{"formula": "HfO2(-111) (monoclinic, fluorinated, 18.3 F/nm²)", "case": "one impact of a neutral 25 eV Ar atom, incident at 55° from the normal, on a line that passes 1.85 Å from F 1.2 Å above the top and 0.91 Å from F 0.9 Å above the top, slab at 0 K", "xc": "r²SCAN molecular dynamics", "remark": "not checked against measurements; one trajectory, not a mean", "exit angle of the scattered Ar from the surface normal [°]": 53, "lab-frame scattering angle of reflected Ar w.r.t. its incident direction [°]": 72}
{"formula": "amorphous Si3N4 with NH2 and NH (rearranged configuration)", "case": "one impact of a neutral 35 eV Ar atom, impact along the surface normal, aimed at 0.1 Å from the centre of the broadest gap between the top-lying atoms, b = 1.87 Å relative to H 2.1 Å below the top and b = 0.54 Å relative to N 3.1 Å below the top, slab at 0 K", "xc": "r²SCAN molecular dynamics", "remark": "not checked against measurements; the slab is thin for this impact; one trajectory, not a mean; a learned potential made the glass", "exit angle of the scattered Ar from the surface normal [°]": 25, "lab-frame scattering angle of reflected Ar w.r.t. its incident direction [°]": 155}